Calculated properties

When the Pd2ZrMg(110) surface (space group P4/mmm) (6.8 Å film) is calculated with DFT (r2SCAN), the work function is 3.98 eV.

We ran DFT (r2SCAN) on AuAgCu4Y6 (space group I4/mmm) (remark: doubtful) and found that its VRH shear modulus G is 33.00 GPa, its Poisson's ratio from the Hill-averaged bulk and shear moduli is 0.313, its polycrystalline longitudinal sound velocity is 4.170 km/s, its transverse sound velocity vt of the polycrystalline aggregate is 2.174 km/s and its elastic Debye temperature θD is 259.8 K.

We ran PET-MAD-S 1.6 (machine-learned potential) on Ag2CuSn3 (space group R-3c) and found that its formation energy from the elements is 0.11 eV/atom.

When Sb6Se6TeS2 (space group Cm) is calculated with r²SCAN+D3(BJ), the mean atomic volume is 27.3 Å3/atom.

We ran DFT (r2SCAN) on a W atom occupying an As lattice site (WAs) in TaAs (space group I41md) (5.56% W) and found that its calculated E_gap (HOMO-LUMO) is 0.000 eV.

We ran HISS on Sn3AlAu2Ag10 (space group Pmm2) (far pair) (remark: doubtful) and found that its density of states N(E) averaged over approximately EF ± 0.4 eV is 0.220 states/eV per atom.

When SnAg4 (space group I4/m) is calculated with PET-MAD-S 1.6 (machine-learned potential), the K0 is 76 GPa.

We ran SOGGA on a Sn atom occupying a Ga lattice site (SnGa) in AlGa4Ir (space group I4/mcm) (1 in 16) and found that its ΔE_sub is -0.01 eV.